Calculated properties

crystal, space group, case, theory, remark, average electronic part of the relative permittivity, mean long-wavelength refractive index
CsVOBrCl3, P1, "(100) biaxial strain, ε∥ = +2%, ε⊥ = 0", PBEsol, doubtful, 3.510, 1.873